DFT results

compound; case; functional; remark; energy of the transition state relative to the gas-phase reactant [eV]
reaction MoCp2Cl2* → MoCp2Cl* + Cl* on Mo(110) precovered with 9.1 NH per nm²; periodic surface cell of 1.75 square nanometres; RPBE//rev-vdW-DF2; "the layer has a lower arrangement that the search missed; the layer rearranges into a higher form than its reference, and a lower one may exist; any barrier to entering the layer is left out"; 0.43
surface reaction HCHO* → CH2* + O* over Ru(0001) in the presence of 2.5 adsorbed acac groups per nm²; 1.59 nm² cell, acac: acetylacetonate; RPBE//rev-vdW-DF2; "the barrier may be too high, as the path starts above the reactants' lowest state; any barrier to entering the layer is left out"; 0.75